First-principles data

crystal & space group & method & valence spin splitting [meV] & valence spin splitting coefficient α [eV Å] & conduction spin splitting [meV] & conduction spin splitting coefficient α [eV Å] \\
\hline
zirconium oxide & C2/m, #12 & r²SCAN + SOC & 0.00 & 0.00 & 0.00 & 0.00 \\
Tl$_{3}$AcAs$_{2}$O$_{6}$ & P$\bar{3}$m1, #164 & r²SCAN + SOC & 0.00 & 0.00 & 0.00 & 0.00 \\
Sr2YTaO6 & I4/m & r²SCAN + SOC & 0.00 & 0.00 & 0.00 & 0.00 \\
CaYAgTe3 & Cmcm & r²SCAN + SOC & 0.00 & 0.00 & 0.00 & 0.00 \\